DFT results

1. RbKCs2SeS (I2_12_12_1, No. 24): PBEsol hole conductivity effective mass (directional harmonic mean) 2.060 m₀, Hill shear modulus 5.63 GPa, aggregate Young's modulus Y (VRH) 15.10 GPa, highest Gamma-point phonon wavenumber of the calculated cell 155.6 cm⁻¹, mixing enthalpy with respect to P-4m2 Cs2KRbS2 and P-4m2 Cs2KRbSe2 2.024 meV atom⁻¹, Hill-averaged Poisson ratio 0.340
2. MgRb2GeO4 (I-4, No. 82): r²SCAN hole conductivity effective mass (directional harmonic mean) 2.493 m₀, highest Gamma-point phonon wavenumber of the calculated cell 809.3 cm⁻¹